DFT results

compound, case, method, remark, q_IAO(C) in the ground state [e]
SiO2 on 4H-SiC(0001) and (000-1) (model 2), C atom (bonded to 3 Si at 1.78 to 1.79 Å; 0.0 Å from the defect's centre; 0.8 Å into the 4H-SiC from the interface at the C face (000-1) of 4H-SiC) at a C dangling bond (backed by three Si) (charge -1; 0.8 Å into the 4H-SiC from the interface at the C face (000-1) of 4H-SiC) in a stack, HSE, one small model of the interface, -1.19